Benchmark for L21 MnIr2Al

Lattice constant a: measured: 6.025 Å (L21, 298 K) | calculated: DFT (r2SCAN) 6.025 Å